Computed values

1. wurtzite ZnO in P63mc, As on Zn's site, net spin 1 μB at charge +2 and 0 μB at charge +1: HISS (remark: one charge is never the lowest (negative U); one vibration describes it poorly; from an extrapolated curve; such barriers missed their lab check, and real ones can be far lower) classical barrier for hole capture at charge state +1 (configuration-coordinate diagram) 0.00 eV
2. CaF2 in Fm-3m, No. 225, V_Ca, total magnetic moment 1 μB for q = -1 and 0 μB for q = -2: HSE06 (remark: one vibration describes it poorly; from an extrapolated curve; such barriers missed their lab check, and real ones can be far lower) classical barrier for hole capture at charge state -2 (configuration-coordinate diagram) 0.08 eV
3. hexagonal La2O3 in P-3m1, No. 164, Si_La, overall spin moment 1 μB when the defect charge is 0, 0 μB when it is -1, metastable arrangement when it is 0: HISS (remark: one charge is never the lowest (negative U); such barriers missed their lab check, and real ones can be far lower) classical barrier for electron capture at charge state 0 (configuration-coordinate diagram) 0.01 eV, activation barrier for capture of an electron at charge 0, Marcus model 0.01 eV
4. GaN, In_Ga-Zn_Ga pair, total magnetic moment 1 μB for q = 0 and 0 μB for q = -1: DD-r2SCAN (remark: such barriers missed their lab check, and real ones can be far lower) classical barrier for electron capture at charge state 0 (configuration-coordinate diagram) 1.57 eV
5. monoclinic HfO2 in P21/c, Al on Hf's site next to Al on Hf's site, net spin 0 μB at charge 0 and 1 μB at charge -1, in a metastable form at charge -1: DD-r2SCAN (remark: a lower electronic state was found; one charge is never the lowest (negative U); the host also self-traps holes; such barriers missed their lab check, and real ones can be far lower) classical barrier for hole capture at charge state -1 (configuration-coordinate diagram) 0.13 eV
6. GaAs, Nb_Ga, total magnetic moment 1 μB for q = +1 and 2 μB for q = 0: DD-r2SCAN (remark: such barriers missed their lab check, and real ones can be far lower) classical barrier for electron capture at charge state +1 (configuration-coordinate diagram) 2.42 eV, activation barrier for capture of an electron at charge +1, Marcus model 2.47 eV, classical barrier for hole capture at charge state 0 (configuration-coordinate diagram) 0.05 eV, non-radiative hole-capture barrier by Marcus theory, starting from charge state 0 0.05 eV
7. rutile SnO2 in P42/mnm, Pd on Sn's site, net spin 1 μB at charge +1 and 0 μB at charge 0: DD-r2SCAN (remark: the carrier changes its orbital on the way; such barriers missed their lab check, and real ones can be far lower) classical barrier for electron capture at charge state +1 (configuration-coordinate diagram) 0.95 eV, activation barrier for capture of an electron at charge +1, Marcus model 1.10 eV, non-radiative hole-capture barrier by Marcus theory, starting from charge state 0 0.01 eV
8. wurtzite BeO in P63mc, B on Be's site, net spin 1 μB at charge -2 and 0 μB at charge -3, in a metastable form at charge -2: DD-r2SCAN (remark: one charge is never the lowest (negative U); one vibration describes it poorly; such barriers missed their lab check, and real ones can be far lower) classical barrier for electron capture at charge state -2 (configuration-coordinate diagram) 0.01 eV, activation barrier for capture of an electron at charge -2, Marcus model 0.00 eV
9. Ge, Al_Ge-N_Ge pair, total magnetic moment 0 μB for q = 0 and 1 μB for q = -1: r2SCAN (remark: one charge is never the lowest (negative U); the carrier changes its orbital on the way; such barriers missed their lab check, and real ones can be far lower) classical barrier for hole capture at charge state -1 (configuration-coordinate diagram) 0.01 eV
10. tetragonal SrTiO3 in I4/mcm, No. 140, Re_Ti, total magnetic moment 2 μB for q = +1 and 3 μB for q = 0: DD-r2SCAN (remark: the carrier changes its orbital on the way; depends on the cell's size; may include a distortion of the host itself; such barriers missed their lab check, and real ones can be far lower) classical barrier for electron capture at charge state +1 (configuration-coordinate diagram) 0.02 eV, activation barrier for capture of an electron at charge +1, Marcus model 0.02 eV, non-radiative hole-capture barrier by Marcus theory, starting from charge state 0 0.80 eV
11. β-Ga2O3 in C2/m, No. 12, Hf_Ga-V_Ga pair, Ga sites with 4 O ligands, mean bond length 1.84 Å, and 4 O ligands, mean bond length 1.84 Å, net spin moment 2 μB when the charge is 0 and 1 μB when it is -1: HSE06 (remark: it has rearranged away from the named sites; one charge is never the lowest (negative U); the carrier changes its orbital on the way; the host also self-traps holes; from an extrapolated curve; such barriers missed their lab check, and real ones can be far lower) classical barrier for hole capture at charge state -1 (configuration-coordinate diagram) 0.09 eV
12. 4H-SiC, P_C-P_Si pair, at the h site of C and the k site of Si, spin moment 0 μB in charge state +2 and 1 μB in charge state +1: DD-r2SCAN (remark: one charge is never the lowest (negative U); the pair isn't bound at some charges; such barriers missed their lab check, and real ones can be far lower) classical barrier for hole capture at charge state +1 (configuration-coordinate diagram) 1.05 eV
13. theta-Al2O3 in C2/m, F on O's site, on the O site with 3 Al neighbours at a mean 1.79 Å, net spin 0 μB at charge +1 and 1 μB at charge 0, in a metastable form at charge +1: HISS (remark: one charge is never the lowest (negative U); from an extrapolated curve; such barriers missed their lab check, and real ones can be far lower) classical barrier for electron capture at charge state +1 (configuration-coordinate diagram) 0.30 eV, activation barrier for capture of an electron at charge +1, Marcus model 0.29 eV, non-radiative hole-capture barrier by Marcus theory, starting from charge state 0 1.26 eV
14. anatase (TiO2), N_O, total magnetic moment 0 μB for q = +5 and 1 μB for q = +4: HSE06 (remark: it has rearranged away from the named sites; one charge is never the lowest (negative U); the host also self-traps holes; such barriers missed their lab check, and real ones can be far lower) classical barrier for hole capture at charge state +4 (configuration-coordinate diagram) 0.11 eV
15. α-quartz SiO2 in P3221, vacancy of O next to interstitial H, net spin 1 μB at charge 0 and 0 μB at charge -1, in a metastable form at charge 0: r2SCAN (remark: one charge is never the lowest (negative U); one vibration describes it poorly; such barriers missed their lab check, and real ones can be far lower) classical barrier for electron capture at charge state 0 (configuration-coordinate diagram) 0.08 eV, activation barrier for capture of an electron at charge 0, Marcus model 0.00 eV
16. bixbyite In2O3 in Ia-3, As on O's site, net spin 0 μB at charge +5 and 1 μB at charge +4, in a metastable form at charge +5: HISS (remark: it has rearranged away from the named sites; one charge is never the lowest (negative U); an unsure charge correction; one vibration describes it poorly; the host also self-traps holes; such barriers missed their lab check, and real ones can be far lower) classical barrier for hole capture at charge state +4 (configuration-coordinate diagram) 0.06 eV
17. rutile GeO2 in P42/mnm, Ga on Ge's site, net spin 1 μB at charge 0 and 0 μB at charge -1: HISS (remark: such barriers missed their lab check, and real ones can be far lower) classical barrier for electron capture at charge state 0 (configuration-coordinate diagram) 1.17 eV
18. h-BN, Si_B, total magnetic moment 0 μB for q = +1 and 1 μB for q = 0: HSE06 (remark: one vibration describes it poorly; from an extrapolated curve; such barriers missed their lab check, and real ones can be far lower) classical barrier for electron capture at charge state +1 (configuration-coordinate diagram) 0.01 eV, activation barrier for capture of an electron at charge +1, Marcus model 0.00 eV
19. cubic BAs in F-43m, Ge on B's site, net spin 0 μB at charge +1 and 1 μB at charge 0: DD-r2SCAN (remark: such barriers missed their lab check, and real ones can be far lower) classical barrier for electron capture at charge state +1 (configuration-coordinate diagram) 0.06 eV, activation barrier for capture of an electron at charge +1, Marcus model 0.04 eV
20. zinc-blende ZnS in F-43m, No. 216, V_Zn, total magnetic moment 1 μB for q = +1 and 0 μB for q = 0: HISS (remark: the carrier changes its orbital on the way; from an extrapolated curve; such barriers missed their lab check, and real ones can be far lower) classical barrier for hole capture at charge state 0 (configuration-coordinate diagram) 0.00 eV
21. monoclinic ZrO2 in P21/c, Ba on Zr's site, net spin 1 μB at charge +1 and 0 μB at charge 0: DD-r2SCAN (remark: the same atoms are lower as another defect; the host also self-traps holes; from an extrapolated curve; such barriers missed their lab check, and real ones can be far lower) classical barrier for hole capture at charge state 0 (configuration-coordinate diagram) 0.00 eV, non-radiative hole-capture barrier by Marcus theory, starting from charge state 0 0.01 eV
22. GaP, H_i, overall spin moment 1 μB when the defect charge is 0, 0 μB when it is -1, metastable arrangement when it is 0: HISS (remark: one charge is never the lowest (negative U); from an extrapolated curve; such barriers missed their lab check, and real ones can be far lower) classical barrier for hole capture at charge state -1 (configuration-coordinate diagram) 0.13 eV
23. cubic Y2O3 in Ia-3, No. 206, Zn_Y, on Y bonded to 6 O at 2.28 Å on average, magnetization 1 μB per cell at charge 0 and 0 μB per cell at charge -1: HSE06 (remark: the same atoms are lower as another defect; the carrier changes its orbital on the way; the host also self-traps holes; from an extrapolated curve; such barriers missed their lab check, and real ones can be far lower) classical barrier for hole capture at charge state -1 (configuration-coordinate diagram) 0.00 eV
24. beta-Si3N4 in P63/m, Ge on Si's site next to interstitial H, net spin 1 μB at charge -2 and 0 μB at charge -3, in a metastable form at charge -2: HISS (remark: it has rearranged away from the named sites; one charge is never the lowest (negative U); the pair isn't bound at some charges; such barriers missed their lab check, and real ones can be far lower) classical barrier for electron capture at charge state -2 (configuration-coordinate diagram) 0.01 eV, activation barrier for capture of an electron at charge -2, Marcus model 0.00 eV, non-radiative hole-capture barrier by Marcus theory, starting from charge state -3 1.96 eV